Relaxed structures from a DFT study of an O vacancy near the interface of orthorhombic Hf0.5Zr0.5O2(100) on amorphous Al2O3

They can include metastable forms and reference structures, such as a clean host or a free molecule. Learned potentials proposed many of the starting structures, and made any amorphous part.

A periodic cell (Al108Hf50O361Zr50, charge -1, net moment 1 μB), relaxed in HSE06:
569
Lattice="11.3553 11.343 0 -11.2586 11.343 0 0 0 24.4208" pbc="T T T"
O -7.692 8.171 0.121
O 3.615 8.173 0.118
O -3.765 8.663 0.102
O 7.539 8.665 0.104
O -6.828 10.776 0.094
O 4.483 10.776 0.097
O -5.057 12.941 0.093
O 6.254 12.939 0.103
O -4.147 15.307 0.052
O 7.158 15.307 0.062
O 1.381 3.393 0.164
O -2.678 6.099 0.173
O 1.427 14.735 0.166
O -6.559 15.833 0.23
O 4.748 15.834 0.236
O -2.631 17.446 0.168
O -1.231 10.067 0.393
O 10.069 10.071 0.385
O -0.172 6.456 0.515
O -9.503 10.989 0.518
O 1.81 10.989 0.518
O -2.282 13.526 0.491
O 9.018 13.525 0.487
O -0.125 17.803 0.519
Zr -4.903 11.115 0.951
Zr 6.409 11.113 0.958
Zr 4.146 6.383 1.058
Zr -9.353 12.983 1.133
Zr 1.959 12.984 1.135
Zr -2.391 15.589 1.15
Zr 4.191 17.724 1.063
Zr -2.44 4.246 1.156
Zr -0.205 8.308 1.236
Zr -0.161 19.661 1.234
Hf 1.074 5.062 1.42
Hf 1.123 16.408 1.421
Hf -3.754 7.208 1.508
Hf -8.065 9.73 1.464
Hf 3.25 9.731 1.466
Hf -5.725 14.385 1.465
Hf 5.587 14.385 1.473
Hf -3.697 18.554 1.512
Hf -1.392 11.957 1.553
Hf 9.912 11.957 1.551
O -7.487 13.17 1.796
O 3.824 13.17 1.803
O -3.156 10.959 1.958
O 8.153 10.956 1.968
O -0.662 4.047 2.079
O 1.539 8.609 2.074
O -0.61 15.387 2.074
O 1.582 19.949 2.076
O -5.381 6.182 2.24
O 5.934 6.175 2.229
O -1.86 7.923 2.419
O -1.808 19.266 2.423
O 0.409 1.144 2.485
O 2.793 5.645 2.521
O -6.226 10.217 2.462
O 5.088 10.217 2.467
O 0.464 12.482 2.489
O 2.844 16.987 2.524
O -3.956 14.753 2.56
O 7.355 14.755 2.568
O -7.458 8.005 2.741
O 3.862 8.003 2.732
O -5.214 12.562 2.705
O 6.098 12.563 2.714
O 1.619 3.401 2.784
O -2.943 5.669 2.799
O 1.675 14.744 2.786
O -2.887 17.007 2.791
O -0.757 10.292 2.876
O -0.698 21.627 2.854
O 0.378 6.419 3.091
O -4.211 8.549 3.098
O 7.106 8.543 3.114
O -8.666 10.947 3.116
O 2.649 10.947 3.119
O 0.433 17.751 3.098
O -1.864 13.116 3.208
O 9.44 13.112 3.21
O -6.383 15.294 3.212
O 4.928 15.296 3.218
Zr -2.516 9.652 3.709
Zr 8.811 9.656 3.723
Zr -6.918 11.972 3.731
Zr 4.397 11.974 3.736
Zr -0.162 2.881 3.785
Zr 2.117 7.43 3.787
Zr -0.108 14.229 3.78
Zr 2.151 18.779 3.8
Zr -4.716 5.126 3.869
Zr -4.664 16.463 3.858
Hf 3.068 4.077 4.115
Hf -1.421 6.362 4.08
Hf -5.982 8.646 4.092
Hf 5.337 8.645 4.098
Hf -10.511 10.891 4.103
Hf 0.804 10.895 4.105
Hf -3.703 13.177 4.078
Hf 7.609 13.178 4.093
Hf 3.121 15.429 4.119
Hf -1.364 17.7 4.084
O -3.582 11.111 4.627
O 7.718 11.105 4.641
O -8.081 13.358 4.622
O 3.244 13.366 4.635
O -1.293 4.332 4.667
O -5.85 6.614 4.71
O 5.455 6.612 4.692
O 0.958 8.862 4.651
O -1.233 15.669 4.666
O 0.993 20.209 4.66
O 0.149 1.273 5.122
O 2.416 5.825 5.121
O -2.086 8.099 5.084
O -6.618 10.387 5.114
O 4.697 10.387 5.119
O 0.205 12.626 5.128
O 2.468 17.171 5.125
O -2.04 19.43 5.089
O -4.324 14.867 5.18
O 6.989 14.876 5.186
O 1.312 3.544 5.409
O -3.201 5.823 5.386
O -7.743 8.12 5.386
O 3.56 8.12 5.369
O -0.921 10.366 5.446
O 10.331 10.367 5.405
O -5.451 12.632 5.375
O 5.859 12.641 5.387
O 1.377 14.887 5.41
O -3.147 17.141 5.359
O -0.169 6.577 5.804
O 6.622 8.843 5.838
O -4.674 8.86 5.798
O -9.223 11.086 5.834
O 2.102 11.097 5.832
O -2.414 13.359 5.82
O 8.886 13.357 5.834
O -6.931 15.622 5.836
O 4.403 15.642 5.843
O -0.13 17.908 5.813
Zr -2.552 4.071 6.42
Zr 4.23 6.351 6.4
Zr -0.295 8.629 6.404
Zr -4.805 10.895 6.396
Zr 6.513 10.898 6.409
Zr -9.322 13.123 6.409
Zr 2.009 13.13 6.413
Zr -2.51 15.404 6.417
Zr 4.274 17.706 6.415
Zr -0.283 19.995 6.435
Hf 0.968 5.145 6.729
Hf -3.542 7.42 6.715
Hf 3.262 9.692 6.736
Hf -1.274 11.955 6.731
Hf -5.772 14.212 6.75
Hf 1.008 16.486 6.726
Hf -3.485 18.708 6.694
Hf -8.07 9.688 6.753
Hf 10.009 11.914 6.765
Hf 5.546 14.218 6.756
O 6.078 6.147 7.193
O -0.723 4.016 7.31
O -5.229 6.276 7.261
O 1.535 8.604 7.3
O -2.995 10.832 7.313
O -7.488 13.051 7.297
O 3.842 13.056 7.318
O -0.668 15.307 7.294
O 1.585 19.897 7.292
O 8.272 10.799 7.379
O 0.435 1.145 7.725
O 2.737 5.667 7.711
O 0.515 12.45 7.733
O 2.784 17.002 7.709
O -1.781 7.963 7.757
O -6.27 10.199 7.792
O 5.043 10.195 7.798
O -3.997 14.728 7.756
O 7.307 14.778 7.76
O -1.746 19.266 7.766
O -2.855 5.685 7.993
O -7.409 7.951 8.012
O 3.906 7.952 7.973
O -0.661 10.209 8.04
O -5.13 12.482 8.041
O -2.791 16.969 7.968
O -0.565 21.543 7.955
O 1.613 3.401 8.058
O 6.21 12.499 8.064
O 1.666 14.727 8.057
O 0.392 6.32 8.441
O 7.13 8.198 8.49
O -4.135 8.528 8.451
O -8.637 10.81 8.5
O 2.71 10.802 8.51
O -1.846 13.112 8.481
O 9.452 13.16 8.469
O -6.357 15.298 8.495
O 4.956 15.335 8.494
O 0.435 17.62 8.455
Zr -4.672 5.173 9.017
Zr 2.136 7.393 9
Zr -6.89 11.917 9.044
Zr -0.145 14.208 9.05
Zr -4.639 16.518 8.999
Zr 2.168 18.72 9.01
Zr -0.197 2.873 9.056
Zr -2.458 9.72 9.083
Zr 4.462 11.92 9.062
Zr 8.513 9.614 9.209
Hf -10.54 10.79 9.278
Hf 0.84 10.816 9.297
Hf -1.379 17.745 9.338
Hf 3.105 4.01 9.37
Hf -1.41 6.409 9.352
Hf -5.92 8.578 9.407
Hf 5.383 8.599 9.397
Hf -3.656 13.2 9.408
Hf 7.68 13.24 9.442
Hf 3.156 15.345 9.371
O -5.918 6.542 9.838
O 5.334 6.5 9.811
O 0.944 8.817 9.918
O -8.044 13.321 9.948
O 3.253 13.306 9.942
O 1.008 20.145 9.926
O -1.197 4.41 10.002
O -3.577 11.178 9.98
O -1.18 15.711 9.99
O 2.458 5.745 10.243
O 7.883 11.345 10.169
O 2.513 17.076 10.245
O 0.209 1.195 10.284
O 0.26 12.536 10.3
O -4.223 14.942 10.329
O -1.994 8.134 10.417
O 7.087 14.965 10.358
O -3.224 5.909 10.547
O -6.551 10.336 10.508
O -3.194 17.239 10.533
O -1.958 19.437 10.459
O 3.516 8.079 10.643
O 4.789 10.309 10.588
O -0.985 10.444 10.636
O 1.322 3.486 10.718
O -7.764 8.063 10.675
O 10.36 10.425 10.662
O -5.509 12.694 10.717
O 5.779 12.715 10.705
O 1.365 14.825 10.719
O -4.512 8.909 11.006
O -0.168 6.639 11.177
O -9.171 10.927 11.214
O 2.134 10.927 11.199
O -2.358 13.379 11.155
O 9.028 13.482 11.171
O -6.883 15.602 11.244
O 4.416 15.586 11.233
O -0.117 17.962 11.163
Zr -9.384 12.894 11.522
Zr 1.932 12.902 11.528
Zr 4.107 6.302 11.616
Zr -0.232 8.77 11.648
Zr -2.634 15.515 11.63
Zr 4.157 17.625 11.645
Zr -2.658 4.189 11.662
Zr -4.785 10.87 11.697
Zr 6.568 10.895 11.672
Zr -0.179 20.114 11.653
Hf 0.809 5.07 11.874
Hf 0.854 16.41 11.877
Hf -3.423 7.434 11.963
Hf -3.342 18.794 11.951
Hf -7.913 9.546 12.12
Hf 3.42 9.541 12.125
Hf 10.061 11.956 12.135
O 5.912 7.073 12.216
Hf -1.244 11.97 12.167
Hf -5.939 14.078 12.217
Hf 5.378 14.081 12.232
O -5.396 6.857 12.344
O -0.809 15.495 12.65
O -0.838 4.174 12.671
O 2.356 5.945 12.725
O -2.861 10.7 12.711
O 2.401 17.285 12.735
O 1.512 8.555 12.795
O 8.463 10.722 12.751
O -7.85 13.335 12.761
O 3.457 13.339 12.769
O 1.568 19.894 12.8
O 0.381 1.663 12.908
O 0.432 13.007 12.922
O -4.164 14.74 12.948
O 7.151 14.743 12.965
O -2.983 5.735 13.11
O -1.621 8.108 13.13
O -0.178 10.374 13.114
O -2.959 17.08 13.069
O -1.55 19.445 13.142
O -0.129 21.716 13.133
O -6.093 9.796 13.189
O 5.241 9.773 13.22
O -5.154 12.261 13.213
O 6.142 12.267 13.211
O -7.484 7.707 13.448
O 3.821 7.712 13.417
O -3.909 8.273 13.835
O 7.425 8.271 13.831
O -1.873 2.006 13.913
Al -0.341 2.999 13.935
O 1.371 3.886 13.921
Al -5.672 7.82 13.891
Al 5.643 7.894 13.85
O -8.423 10.447 13.915
O 2.892 10.451 13.906
O -1.836 13.342 13.899
Al -0.299 14.348 13.933
O 1.411 15.23 13.919
Al 2.112 7.178 14.043
Al -2.624 9.525 14.078
Al 8.702 9.532 14.088
O -6.848 15.156 14.138
O 4.456 15.164 14.139
Al 2.162 18.519 14.053
Al 2.89 2.915 14.19
Al 1.215 9.929 14.189
Al 2.935 14.265 14.191
Al 1.258 21.273 14.201
Al -3.349 14.092 14.349
Al 7.97 14.086 14.361
O 0.316 6.399 14.478
O 0.369 17.734 14.482
O 5.921 6.112 14.694
Al -1.128 7.373 14.738
Al -3.582 17.125 14.721
Al -3.623 5.76 14.751
O -5.373 6.098 14.798
Al -4.852 11.679 14.839
Al 6.459 11.671 14.831
Al -1.064 18.723 14.75
Al -7.081 9.951 15.014
Al 4.228 9.955 15.021
Al 4.479 5.21 15.171
Al 4.526 16.535 15.204
O 1.598 8.444 15.29
O -3.516 10.564 15.27
O 7.786 10.553 15.281
O 1.635 19.781 15.299
O -3.221 4.157 15.419
Al 0.964 4.982 15.398
O 2.76 5.84 15.351
O -1.266 9.069 15.406
O -3.182 15.516 15.393
Al 1.013 16.32 15.405
O 2.807 17.169 15.366
O -1.215 20.412 15.422
O -6.018 8.536 15.498
O 5.279 8.526 15.495
O -4.252 13.163 15.489
O 7.059 13.153 15.49
O -0.502 3.893 15.587
O 0.792 10.986 15.64
O -8.896 13.449 15.556
O 2.408 13.458 15.559
O -0.463 15.237 15.58
O -2.38 6.616 15.74
O -10.515 10.984 15.654
O -2.331 17.957 15.725
O -6.228 11.322 15.815
O 5.081 11.325 15.816
O -8.051 9.931 16.538
O 3.252 9.942 16.538
Al -9.583 12.254 16.513
Al 1.726 12.252 16.509
Al -1.938 4.007 16.648
Al -0.277 9.974 16.587
Al -1.904 15.361 16.633
Al -0.228 21.318 16.601
O 4.463 4.928 16.929
Al -5.172 8.158 17.002
Al 6.132 8.161 16.996
Al 2.216 8.648 16.951
Al -3.08 10.314 16.962
Al 8.225 10.313 16.97
O 4.501 16.252 16.957
Al 2.264 19.987 16.957
O 1.173 5.24 17.22
Al -3.926 13.339 17.185
Al 7.384 13.337 17.185
O 1.215 16.573 17.227
O -2.22 2.342 17.264
O -3.438 8.641 17.337
O 7.867 8.638 17.341
O -2.176 13.693 17.25
O -4.649 6.471 17.434
O -1.477 10.922 17.442
O -4.6 17.811 17.399
Al 2.929 5.672 17.463
O 9.829 10.917 17.455
Al -6.956 11.001 17.499
Al 4.353 11.008 17.5
Al 2.969 17.007 17.478
Al -2.743 6.887 17.676
O 0.537 12.741 17.748
Al -2.697 18.231 17.667
O 0.487 1.399 17.755
O 3.088 7.389 17.778
O 0.719 9.17 17.813
O -3.933 11.651 17.768
O 7.371 11.65 17.772
O 3.131 18.725 17.784
O 0.771 20.512 17.823
O -5.952 9.419 17.939
O 5.356 9.424 17.935
O -8.463 11.974 17.861
O 2.846 11.981 17.86
O -4.81 14.577 17.881
O 6.502 14.575 17.883
Al -5.31 16.214 17.896
Al 5.997 16.21 17.911
O -2.32 5.085 17.991
O -2.282 16.43 17.983
Al -1.18 1.226 18.178
Al -1.132 12.576 18.162
O -0.973 7.15 18.268
O -0.927 18.491 18.264
Al 0.219 5.85 18.597
Al 0.262 17.189 18.6
O -6.192 11.653 19
O 5.113 11.652 19.007
Al -9.61 12.42 19.181
Al 1.694 12.42 19.179
O 3.107 5.339 19.29
Al 0.047 8.336 19.313
O 3.148 16.681 19.304
Al 0.094 19.676 19.314
O 1.214 6.995 19.494
Al -4.37 11.445 19.478
Al 6.938 11.45 19.481
O 1.256 18.333 19.5
Al -6.315 9.208 19.619
Al 4.994 9.216 19.616
O -3.325 6.809 19.729
O -5.394 16.289 19.664
O 5.912 16.284 19.678
O -3.281 18.152 19.722
O -1.134 2.088 19.765
O 1.665 2.832 19.757
O -0.459 4.718 19.766
Al 3.054 7.24 19.759
O -8.09 9.193 19.846
O 3.219 9.197 19.844
O -1.091 13.426 19.755
O 1.709 14.174 19.758
O -0.421 16.056 19.764
Al 3.098 18.579 19.767
O -6.321 7.471 19.877
O 4.989 7.476 19.868
Al -2.269 5.134 19.957
O -10.777 11.184 19.991
O 0.528 11.182 19.99
Al -2.227 16.478 19.953
O -1.471 8.9 20.145
O -2.532 11.49 20.092
O 8.782 11.496 20.084
O -1.425 20.244 20.143
Al 3.038 3.881 20.245
O -3.188 3.694 20.32
Al 6.306 6.462 20.348
O -6.821 14.183 20.333
O 4.485 14.181 20.344
O -3.142 15.035 20.314
Al 3.083 15.22 20.253
Al 0.063 3.181 20.406
Al -4.999 6.459 20.352
O -4.917 10.018 20.368
O 6.394 10.021 20.369
Al -6.811 12.425 20.447
O -4.475 12.98 20.363
O 6.836 12.98 20.37
Al 0.105 14.519 20.404
O -8.49 11.878 20.511
O 2.813 11.879 20.511
Al 4.492 12.424 20.452
Al -4.993 14.729 20.473
Al 6.316 14.727 20.487
Al -2.683 13.3 20.643
Al 8.628 13.304 20.646
Al -1.071 10.594 20.671
Al 10.238 10.593 20.669
Al -9.252 10.235 20.753
Al 2.054 10.235 20.754
O 0.828 8.934 20.979
O 0.874 20.277 20.979
Al -2.353 19.04 21.148
Al -2.398 7.695 21.151
O -1.982 5.989 21.566
O -1.937 17.334 21.562
O 3.039 7.166 21.812
O 3.083 18.509 21.816
O 2.494 4.293 21.936
O 2.537 15.633 21.942
O -3.567 8.711 22.038
O 7.74 8.711 22.038
O -6.263 11.644 21.974
O 5.04 11.644 21.977
O 0.194 2.751 22.118
O -4.887 6.256 22.089
Al -4.995 10.295 22.119
Al 6.31 10.299 22.121
O 0.237 14.088 22.116
O -4.839 17.602 22.083
O -5.037 14.875 22.286
O 6.277 14.87 22.298
Al 0.267 8.114 22.417
O -8.523 10.089 22.422
O 2.783 10.09 22.423
O -1.013 10.555 22.424
O 10.293 10.558 22.42
O -2.539 13.408 22.411
O 8.773 13.408 22.412
Al 0.314 19.457 22.417
O 0.466 6.356 22.451
O 0.512 17.699 22.453
O -6.011 8.887 22.569
O 5.295 8.889 22.567
Al 2.124 5.901 22.653
Al 2.169 17.242 22.656
Al -7.714 8.546 22.813
Al 3.593 8.547 22.811
Al 1.771 2.975 22.913
O -1.445 7.98 22.9
Al 1.813 14.315 22.916
O -1.398 19.324 22.898
Al -4.712 7.779 23.12
Al 6.595 7.78 23.119
Al -7.628 11.481 23.11
Al 3.678 11.48 23.115
Al -1.249 5.996 23.299
Al -1.203 17.342 23.297
Al -1.134 2.467 23.427
Al -2.467 9.574 23.416
Al 8.838 9.575 23.412
O -3.892 10.858 23.408
O 7.416 10.86 23.407
O -8.545 12.94 23.386
O 2.762 12.94 23.388
Al -3.982 13.848 23.394
Al -1.09 13.808 23.429
Al 7.337 13.844 23.409
Al -5.206 16.331 23.416
Al 6.102 16.328 23.422
O -1.273 4.221 23.785
O 0.806 8.933 23.844
Al 0.237 10.671 23.832
O -1.225 15.565 23.78
O 0.853 20.279 23.841
Al 0.282 22.017 23.827
O -0.179 1.092 24.236
O -0.13 12.432 24.237
O -5.387 6.684 24.343
O 5.916 6.684 24.336
O 2.424 5.826 24.379
O 2.472 17.168 24.381
